Computed values

formula  symmetry  case  functional  remark  result
Al4Zn4Mg5  No. 87  (101) surface, 7.6 Å thick  DFT-r2SCAN  -  ⟨dNN⟩ 2.633 Å; film thickness measured between the outermost atomic centers 5.930 Å; shortest interatomic distance d_min 2.545 Å
Al5NP3As  No. 44  -  DFT-r2SCAN  -  ΔHf -0.72 eV per atom
NiZrGeAs  P4/nmm  (100) surface, 5.6 Å film  r2SCAN+rVV10  -  DOS within ~0.2 eV of EF 0.846 states/eV per atom
MoHfSi4  No. 123  -  DFT-r2SCAN  -  DOS within ~0.4 eV of EF 0.252 states/eV per atom
AgPtRu2  No. 160  -  DFT-HSE06  doubtful: it includes the strain energy of another functional's geometry  ΔHf 0.13 eV per atom
Sn2Pd6Te  No. 189  Pd_Sn (q = 0) center, 27-atom cell, μi = μi(pure element)  DFT-PBEsol  doubtful  ΔEf 1.33 eV
beta′-AlNi2Ti  -  -  vdW-DF2  -  volume 13.5 Å³ per atom
Ti4SiBi2  No. 140  (101) surface, 8.9 Å thick  DFT-PBEsol  -  electron work function 3.82 eV